Y5MoWS12 [No. 5]
functional: LDA
remark: doubtful: it includes the strain energy of another functional's geometry
ΔHf: -1.76 eV per atom